Simulation summary

AlF₃* → AlF₂* + F* step on Al-terminated D0₂₃-ZrAl₃(110)
functional: rev-vdW-DF2
breaking Al-F bond distance at the TS: 3.13 Å
rigid-slab imaginary frequency at the first-order saddle point, given as a positive number: 83 cm⁻¹
net QTAIM charge on the adsorbate in the transition state: -1.55 e
ZPE correction to E_a,fwd: -0.03 eV